First-principles data

When a Ga atom (bonded to 4 O; 3.03 Å from the defect) at an O vacancy holding one H (charge -1; as H on metal; the missing O was bonded to 2 In and 2 Zn; nearest metals Zn at 1.7 Å, Zn at 1.9 Å, In at 2.7 Å, In at 2.7 Å and Ga at 3.2 Å) in InGaZnO4 (amorphous, quench rate = 270 K/ps) is calculated with LAK on r2SCAN geometries (remark: such values missed their lab check; a learned potential made the glass; metals trap two of the electrons, and in HSE06 such forms are almost never as stable as charge +1; includes a lasting rearrangement of the glass), the gallium-71 quadrupolar coupling C_Q is 14.5 MHz.